{"compound": "gas-phase dissociation AcOMe → CH3CO + OCH3", "system": "parent molecule: methyl acetate", "method": "PBE0-D3(BJ)//ωB97X-D3(BJ)", "remark": "not checked against measurements", "bond dissociation energy at 0 K [eV]": 4.11}
{"compound": "an isolated pair of neutral B and Ni atoms", "system": "lowest electronic state found, relative to the separate atoms", "method": "scalar-relativistic LDA", "remark": "not checked against measurements", "interaction energy (0.1 Å apart) [eV]": 9933.9, "interaction energy (0.125 Å apart) [eV]": 6917.7, "interaction energy (0.15 Å apart) [eV]": 5033.4, "interaction energy (0.2 Å apart) [eV]": 2872.1, "interaction energy (0.25 Å apart) [eV]": 1759.5, "interaction energy (0.3 Å apart) [eV]": 1145.5}